Computed values

formula  symmetry  system  theory  remark  formation energy [eV per atom]  experimental value
ordered KTa0.5Nb0.5O3  R3m  -  PW91  -  -2.74  -
Ga3AlO6  R32  R32 order with 38% unlike pairs  DFT-PBEsol  -  -2.22  -
Ta2O5  Pmmn  -  DFT (LDA)  doubtful: it includes the strain energy of another functional's geometry  -3.17  Ta2O5 (phase not stated): formation enthalpy = -489 kcal/mol, or -3.029 eV/atom (298 K)
Mg4Zn3O7  Imm2  -  AM05  doubtful: it includes the strain energy of another functional's geometry  -2.28  -
MnCoSe  F-43m  -  DFT-PBE  -  -0.02  -
CuPt7  Fm-3m  -  DFT-PBE  doubtful: it includes the strain energy of another functional's geometry  -0.05  -
ordered Zr0.25Ti0.75Si  Cc  -  DFT-PBEsol  doubtful: it includes the strain energy of another functional's geometry  -0.87  -
K2In2IClBr2  P4mm  -  DFT-r2SCAN  -  -1.37  -